Computed values

formula, case, theory, remark, interatomic Ni-Br distance in the activated complex (bond made by the reaction) [Å], Al-Br separation at the saddle point (bond broken in the reaction) [Å], Ni-Br separation at the saddle point (bond broken in the reaction) [Å], lower bound on the imaginary frequency of the transition state [cm-1]
"NiAl(110), terrace coverage 4.3 Br/nm²", "etch step *NiBr + *Br → NiBr2(g) (the Ni is an adatom, and takes Br from the terrace), simulation cell with a 0.92 nm² cross-section parallel to the surface", r2SCAN+rVV10, a structure isn't fully relaxed, 2.73, 3.20, 3.00, 51